Computed values

Compound  Space group  System  Theory  Remark  Result
Pt(111) (clean surface)  -  HfCl4 adsorbed on a full inhibitor layer of bis(dimethylamino)dimethylsilane (bound by SiMe2(NMe2)2 → SiC6H17N2* + ½ H2; 1.2 per nm²), 1.67 nm² periodic slab model  transition-state theory on optB88-vdW//r2SCAN+rVV10  not checked against measurements; with estimated vibrations  kB T² d ln k_des/dT for molecular desorption at 250 °C 2.43 eV; log10(k_des/s⁻¹) for molecular desorption at 150 °C -11.8; log10(k_des/s⁻¹) for molecular desorption at 250 °C -6.2; log10(k_des/s⁻¹) for molecular desorption at 350 °C -2.5
gas-phase reaction Rh(C5Me5)(chd) → Rh(chd) + C5Me5  -  chd: 1,3-cyclohexadiene  a collision-limit estimate on r2SCAN-D4//PBE0-D3(BJ)  not checked against measurements; a structure keeps a stray imaginary mode  log10 k∞ (s⁻¹), upper bound, 200 °C -25.5; log10 k∞ (s⁻¹), upper bound, 300 °C -17.3; log10 k∞ (s⁻¹), upper bound, 400 °C -11.5
gaseous RhCp(CO)(PF3)  -  name: carbonyl(cyclopentadienyl)(trifluorophosphine)rhodium  r2SCAN-D4//ωB97X-D3(BJ)  not checked against measurements  ionisation energy (vertical) 7.68 eV; IP_ad 7.39 eV; adiabatic electron affinity Eea 0.92 eV; VDE (anion) 1.63 eV
an N dangling bond (backed by three Ga) near the interface of SiO2 on the polar faces of GaN  -  1.1 Å into the GaN from interface 2, the N face, (000-1), of GaN against SiO2  DFT-r2SCAN  one site in one model; the same calculation in HSE06 failed its lab check on Si and SiC  ε(0/-1) − E_VBM, GaN 1.20 eV
loss of PF3 from Rh(PF3)3 to give Rh(PF3)2 in the gas phase  -  -  ωB97M-V//ωB97X-D3(BJ)  not checked against measurements  energy required to break the bond at T = 0 K 1.28 eV
Cu(111) (clean surface)  -  reaction [C5HF6O2]* + HfCp(NMe2)3 → NMe2* + [C5HF6O2]Hf(C5H5)(NMe2)2* (HfCp(NMe2)3 = (cyclopentadienyl)tris(dimethylamido)hafnium) at a full inhibitor layer of hexafluoroacetylacetone (enol) (bound by Hhfac → C5HO2F6* + ½ H2; 2.7 per nm²), less one molecule per cell,, 1.48 nm² slab cell, gas phase at 10 Pa  transition-state theory on optB88-vdW//r2SCAN+rVV10  not checked against measurements; the product can fall back, so it assumes a further step that takes 1 s; with estimated vibrations  log10 of the net rate per site in s⁻¹ at 150 °C, ignoring competing reactions -11.6; log10 of the net rate per site in s⁻¹ at 250 °C, ignoring competing reactions -11.7; log10 of the net rate per site in s⁻¹ at 350 °C, ignoring competing reactions -12.3
Mo(110)-(2×1)-O (θ = 1/2, 3-fold hollow sites)  -  C atom (in C2F3O2; bonded to 3 F and C) of reacted CF3COOH (split into C2F3O2 (on Mo) and H (on Mo)), adsorbate coverage of 0.89 per nm²  r2SCAN ΔSCF on r2SCAN+rVV10 geometries  not checked against measurements; other products may be lower  work-function-corrected C 1s BE shift (adsorbate-free surface Φ added) relative to C bonded to 3 F and C in gas-phase CF3COOH -2.07 eV; C 1s XPS shift, initial-state part (ref. C bonded to 3 F and 1 C in CF3COOH gas, Φ of adsorbate-free surface added) 0.00 eV; final-state term of the C 1s CLS (ref. C bound to 3 F and C in CF3COOH gas, adsorbate-free surface WF added) -2.07 eV
amorphous indium-gallium oxide (2:1 In:Ga)  -  O vacancy (charge +1; the missing O was bonded to 1 In and 2 Ga; nearest metals Ga at 2.1 Å, Ga at 2.5 Å, In at 2.6 Å, In at 3.3 Å and Ga at 3.3 Å)  HSE06 on r2SCAN geometries  not checked against measurements; a learned potential made the glass; it may ionize in a larger cell; this form is never the stable one in HSE06  standard deviation of the complete electron paramagnetic resonance line shape from hyperfine coupling to indium, gallium and hydrogen nuclei 105.7 mT; standard deviation of the full EPR spectrum due to In, Ga and H hyperfine splittings excluding the largest-contributing nucleus 48.8 mT; normalized participation ratio of the spin density (~180-atom cell) 0.032
β-Si3N4(0001) termination carrying 6.0 NH2 + 6.0 NH per nm²  -  Cl atom (in AlClH2N; bonded to Al; accepting an H bond from N) of the adsorbed product of the step N-AlMeCl* + NH3 → N-AlCl(NH2)* + CH4 (earlier: AlMe2Cl monomer binds at N-H and loses Me as CH4), adsorbate coverage of 0.67 per nm²  r2SCAN on r2SCAN+rVV10 geometries  the product may have lower forms  Cl Bader charge (ground state) -0.84 e; Bader charge of Cl with the core hole (hole charge included) -0.01 e; adsorbate Bader electron gain in the core-hole state (overstates charge transfer) 0.16
P42/nmc tetragonal Hf0.5Zr0.5O2, Al on 12.5% of cation sites, compensating O vacancies on 3.12% of O sites  -  lattice-matched to the polar phase's (001) plane under +2% biaxial strain, own minimum-energy orientation, cation disorder from a single Hf14Zr14Al4O62 SQS  HSE06 on r2SCAN+rVV10 geometries  not checked against measurements; the tetragonal cell is distorted, and is tetragonal only on average  calculated E_gap (counting any defect levels) 5.33 eV
single N atom inserted into amorphous WSi2  -  averaged over cells, 50% occupancy of the most stable site in equilibrium with ideal N2 gas  PBEsol on rescaled r2SCAN geometries  not checked against measurements; a learned potential made the glass  log₁₀ P (gas pressure P in bar) at 25 °C -20.5; log₁₀ P (gas pressure P in bar) at 100 °C -14.5; log₁₀ P (gas pressure P in bar) at 400 °C -3.9
[Cu(NCS)(H2O)3]⁰(aq)  -  tetrahedral, singlet, ligand bound by 1 N; ligand, in any protonation state: thiocyanate  ωB97M-V/SMD//B3LYP-D4 with 12 explicit outer waters  -  summed IAO partial charge of the outer waters 0.16 e
amorphous InGaZnO4  -  O atom (bonded to 1 In, 1 Ga and 1 Zn; 3.53 Å from the defect) at interstitial H (charge -1; as H on metal; nearest metals Zn at 1.6 Å, Zn at 1.8 Å, In at 2.7 Å, In at 2.7 Å and Zn at 3.2 Å)  DFT-r2SCAN  not checked against measurements; a learned potential made the glass; usually not the lowest form at this charge; includes a lasting rearrangement of the glass; without the cell's charged background, about 0.2 eV higher per unit of positive charge; with the core hole its sign may differ  O 1s binding energy shift in the initial-state approximation, relative to the O mean in the pristine film -0.20 eV; ΔEB(O 1s, initial state) with respect to the same site in the defect-free cell -0.26 eV
one Au atom on free-standing monolayer 1H-MoS2 with Nb in place of one Mo  -  -  r2SCAN+rVV10  this method missed its lab check  maximum binding energy over all sites, relative to the free atom (positive = bound) 1.88 eV; transition-state energy for penetration relative to the free atom 4.28 eV; energy relative to bulk Au at its deepest site 1.94 eV; energy relative to bulk Au at the transition state for passing through 8.09 eV; energy relative to an adatom on the pristine sheet at its deepest site -0.84 eV; transition-state energy of through-layer migration, adatom on the pristine layer as reference 5.32 eV
SiHMe3 adsorbed on bare Ge(100), with buckled dimers (p(2×2))  -  0.78 intact molecules per nm²  r2SCAN+rVV10  -  shortest adsorbate–surface H–Ge distance 1.81 Å; largest change in Si–H bond distance upon adsorption 0.070 Å; largest change in Si–C bond distance upon adsorption -0.016 Å
AlH(CH3)2* + ScI3* → AlH(CH3)2I* + ScI2* on Al3Sc(111) (Al/Sc termination)  -  -  r2SCAN+rVV10//rev-vdW-DF2  the same calculation in rev-vdW-DF2 missed its lab check; the saddle is only one stage's, and another may be higher; DFT didn't follow the whole path; the top lies below the separated reactants or products  ETS − EIS, with the reactants adsorbed separately as the initial state 0.81 eV
zircon-type HfSiO4  -  interstitial copper atom (Cu_i), lowest-energy state along the hop path  DFT-PBEsol  the supercell may bias an open shell's anisotropy; not checked against measurements  algebraically smallest eigenvalue of Pij, the elastic dipole tensor, in the +2 charge state with EF at the valence-band edge (positive if the crystal expands) 6.8 eV; elastic dipole tensor, middle principal component, q = +2, EF at VBM, positive if the defect expands the lattice 10.7 eV; maximum eigenvalue of the elastic dipole tensor Pij for q = +2 and EF = E_VBM (positive = expansive) 14.4 eV
Au  Fm-3m, #225  Hf_Au at the (111) intrinsic stacking fault  PBEsol on rescaled r2SCAN geometries (VASP)  not checked against measurements  E_seg at the site nearest the fault plane, negative for binding 0.022 eV; minimum segregation energy among sites near the fault, negative if attractive -0.004 eV
HfO2(-111) (monoclinic, clean surface)  -  C atom (in C4F5; bonded to 2 C and F) of reacted hexafluorobutadiene (split into C4F5 (on Hf and O) and F (on Hf)), adsorbate coverage of 0.76 per nm²  HSE06 ΔSCF on r2SCAN+rVV10 geometries  not checked against measurements; other products may be lower; less sure, as electrons probably drifted into a level that the hole pulls down  core-level C 1s binding-energy shift (relative to C bonded to 2 C and F in gaseous C4F6) -0.83 eV
gas-phase elimination of an atomic hydrogen anion from SiH2(NCO)⁻ to leave SiH(NCO)  -  -  ωB97M-V//ωB97X-D3(BJ)  not checked against measurements  D(0 K) 3.58 eV
amorphous indium-gallium oxide (1:5 In:Ga)  -  Ga atom (neighbours O at 1.78, 1.81 and 1.87 Å; nearest metal Ga at 2.80 Å; 1.93 Å from the defect) at an O vacancy (charge +1; the missing O was bonded to 3 Ga; nearest metals Ga at 1.7 Å, Ga at 1.9 Å, Ga at 2.3 Å, In at 3.5 Å and Ga at 3.7 Å)  DFT-r2SCAN  a learned potential made the glass; this form is never the stable one in HSE06  integrated s spin density within the atom's PAW sphere 0.032 electrons; atomic p spin population (PAW sphere) 0.064 electrons; net spin of d character in the atom's projector augmented-wave sphere 0.018 electrons
CsCl-type IrAl(110) with one surface Ir vacancy per cell  -  101 Å² surface cell  LAK + Boltzmann transport  the same calculation in r2SCAN missed its lab check on pure metals; a wider cell would probably scatter more  drift-momentum loss fraction 1 − p on electron scattering (specular = 0) 0.394; surface-scattering contribution to the resistivity–thickness product per surface, thick-film limit, averaged over current directions 19.25 μΩ cm nm; excess resistivity × film thickness per surface, thick-film limit, for current flow along [001] 9.43 μΩ cm nm; excess resistivity × film thickness per surface, thick-film limit, for current flow along [1-10] 29.37 μΩ cm nm; diffuse scattering cross section per defect 11.1 Å²; defect-induced increase in the resistivity-thickness product, scaled to a defect density of 1 nm⁻² 5.40 μΩ cm nm
TiN (100), bare  -  reaction [C6H4N3]* + Ru(tmm)(CO)3 → [C6H4N3]Ru(tmm)(CO)2* + CO (Ru(tmm)(CO)3 = tricarbonyl(trimethylenemethane)ruthenium) at a full inhibitor layer of benzotriazole (bound by benzotriazole → C6H4N3* + ½ H2; 5.0 per nm²), 1.78 nm² slab cell, gas phase at 10 Pa  transition-state theory on r2SCAN+rVV10  not checked against measurements; from a constrained structure, not a true saddle; other bonds change too; the final products' energy is unknown; with estimated vibrations  log10 of the net rate per site in s⁻¹ at 150 °C, ignoring competing reactions -70.6; log10 of the net rate per site in s⁻¹ at 250 °C, ignoring competing reactions -57.6; log10 of the net rate per site in s⁻¹ at 350 °C, ignoring competing reactions -48.7
Ru(0001) (clean surface)  -  reaction MoCl5 → MoCl4* + Cl* at a full inhibitor layer of 3-hexyne (bound by hexyne → C6H9* + ½ H2; 3.2 per nm²), 1.57 nm² slab cell, gas phase at 10 Pa  transition-state theory on optB88-vdW//r2SCAN+rVV10  not checked against measurements; an unconfirmed saddle; each molecule is taken to wait as the bound ion; the adsorbed precursor is ionized, so this holds only at about one per cell; with estimated vibrations  Arrhenius Ea of the reaction from the adsorbed state at 400 °C 0.73 eV; base-10 logarithm of the unimolecular rate constant from the adsorbed state in s⁻¹ at 400 °C 6.0; lg(rf / s⁻¹) per site, reverse reaction excluded, T = 400 °C 3.5